Computed values

G0W0 from r²SCAN, before the exciton predicts that WO3 in R3 has a one-shot GW bandgap before subtracting the exciton binding energy of 3.63 eV.
G0W0 from r²SCAN, before the exciton gives triclinic As8O11 in P1 a one-shot GW bandgap before subtracting the exciton binding energy of 4.52 eV.
G0W0 from r²SCAN, before the exciton gives monoclinic ordered Cd0.5Zn0.5SiO3 in C2/c a one-shot GW bandgap before subtracting the exciton binding energy of 5.64 eV.
G0W0 from r²SCAN, before the exciton gives TlBa2NbO6 in Fm-3m a one-shot GW bandgap before subtracting the exciton binding energy of 4.01 eV.
G0W0 from r²SCAN, before the exciton predicts that tetragonal TiWO2(PO4)2 in P4/n has a one-shot GW bandgap before subtracting the exciton binding energy of 4.81 eV.
G0W0 from r²SCAN, before the exciton gives Li2Ti6O13 in C2/m a one-shot GW bandgap before subtracting the exciton binding energy of 4.95 eV.
G0W0 from r²SCAN, before the exciton predicts that tetragonal lead bismuth oxybromide (PbBiO2Br) in I4mm has a one-shot GW bandgap before subtracting the exciton binding energy of 3.09 eV.
G0W0 from r²SCAN, before the exciton predicts that rhombohedral cesium trifluoride (CsF3) in R-3m has a one-shot GW bandgap before subtracting the exciton binding energy of 6.41 eV.
G0W0 from r²SCAN, before the exciton gives rhombohedral cesium bromodiiodide (CsI2Br) in R3m a one-shot GW bandgap before subtracting the exciton binding energy of 3.67 eV.
G0W0 from r²SCAN, before the exciton gives orthorhombic CsNbO2F2 in Amm2 a one-shot GW bandgap before subtracting the exciton binding energy of 4.65 eV.
G0W0 from r²SCAN, before the exciton predicts that tetragonal sodium bis(oxalato)borate (NaBC4O8) in I-42m has a one-shot GW bandgap before subtracting the exciton binding energy of 7.63 eV.
G0W0 from r²SCAN, before the exciton predicts that monoclinic RaAsS3 in P21/c has a one-shot GW bandgap before subtracting the exciton binding energy of 3.91 eV.
G0W0 from r²SCAN, before the exciton predicts that tetragonal RbCl3 in I4/mcm has a one-shot GW bandgap before subtracting the exciton binding energy of 5.09 eV.